* Fe-Co compound FeCo3 in R-3m, V_Co× (next to 12 Co), iron-rich, 36 atoms/cell: BEEF-vdW (remark: doubtful: it includes the strain energy of another functional's geometry) defect formation energy 1.68 eV
* Ta2MnS4Se2 in P3m1, Zr_Ta (site 1 of 2), site fraction 1/8: GGA-PBEsol (remark: not the ground state; doubtful: it includes the strain energy of another functional's geometry) ΔE_sub -0.43 eV
* U-Pd-Al compound UPd5Al2 in I4/mmm: TM near-Fermi-level density of states (DOS, window half-width ≈ 0.4 eV) 0.695 states/eV per atom, spin polarization near the Fermi level 65.16 %, largest atomic spin magnetic moment 2.172 Bohr magnetons
* cobalt iron silicide (Co2FeSi) in Fm-3m, Rh_Fe, site fraction 1/8: r²SCAN (remark: doubtful) total magnetization of the cell 42.95 Bohr magnetons
* In-Sn-Bi compound InSnBi in P3m1: r²SCAN theoretical VBM–CBM gap 0.00 eV
* lithium barium arsenide (Li4BaAs2) in R-3m, Si_As, site fraction 1/14: HSE ΔE_sub 3.19 eV
* Ti2CrIr in P4/mmm, neutral Ir-on-Ti antisite, 32-atom cell, from the pure elements: PET-OMat-S (machine-learned potential) defect formation energy 0.93 eV
* (100) Sn2SiGe3 surface in I-4m2, hydrogen-terminated film, 4.2 Å thick: GGA-PBEsol E_vac − E_CBM 3.61 eV
* In-Au-Ni-Sn compound InAuNiSn in C2/m, (010) surface plane, slab thickness = 10.3 Å: vdW-DF-cx WF 4.39 eV
* SiTe in P-3m1: PET-MAD-S 1.6 (machine-learned potential) (remark: doubtful: it includes the strain energy of another functional's geometry) formation energy per atom 0.04 eV per atom
* FeIn2O4 in I41/amd: HSE near-Fermi-level density of states (DOS, window half-width ≈ 0.4 eV) 0.102 states/eV per atom, spin polarization near the Fermi level -98.06 %, largest atomic spin magnetic moment 3.477 Bohr magnetons
* Sn5GeSe6 in C2/m: r²SCAN unit-cell parameter a 7.305 Å, b-axis length 12.63 Å, c 7.294 Å